Q: What does r2SCAN ΔSCF give for a Zn atom (neighbours O at 1.84, 1.86, 2.07 and 2.13 Å; nearest metal Zn at 3.13 Å; 2.41 Å from the defect) at interstitial H (charge +1; as a hydroxyl; nearest metals Zn at 2.4 Å, Zn at 2.5 Å, In at 2.7 Å, Ga at 3.5 Å and In at 3.6 Å) in InGaZnO$_4$ in a low-density amorphous state at 5.24 g/cm³ (remark: not checked against measurements; a learned potential made the glass; without the cell's charged background, about 0.2 eV higher per unit of positive charge)?
A: The Zn 2p core-level binding energy shift relative to the Zn average in the defect-free film is -0.06 eV.

Task: estimate the RPBE + transition-state theory with r2SCAN vibrations result for Ru–Si vacancy pair in Ru2 Si1 (Pnma, orthorhombic) (remark: the same calculation in r2SCAN missed its lab check on diffusion in compounds; its lowest form is 2 × Ru vacancy plus Ru on Si's site; a lower path may exist).
Answer: log10 D$_d$ ∥ a (defect diffusivity in cm²/s, T = 300 °C) -17.8

Q: What does r2SCAN meta-GGA give for an O atom (bonded to 4 In; 2.52 Å from the defect) at interstitial H (charge +1; as a hydroxyl; nearest metals In at 2.5 Å, In at 2.7 Å, Zn at 2.7 Å, In at 2.9 Å and In at 3.1 Å) in amorphous multicomponent oxide with In, Ga and Zn cations in a mole ratio of 10:1:1 (remark: such values missed their lab check; a learned potential made the glass)?
A: The oxygen-17 quadrupolar coupling C_Q is 1.58 MHz and the EFG tensor asymmetry is 0.57.

Task: estimate the HSE06 + Boltzmann transport with a constant mean free path result for Ni3 Si4 Zr2 (Cmce, orthorhombic) (relaxed using the r2SCAN functional, a the shortest axis and b the longest) (remark: not checked against measurements).
Answer: transverse orbital magnetoresistance Δρ/ρ at Bλ = 100 T nm (averaged over three axes) 1.7 %, transverse orbital magnetoresistance Δρ/ρ at Bλ = 1000 T nm (averaged over three axes) 47 %, orbital Δρ$_∥$/ρ$_0$ averaged over three axes at Bℓ = 100 T·nm 0.70 % and orbital Δρ$_∥$/ρ$_0$ averaged over three axes at Bℓ = 1000 T·nm 15 %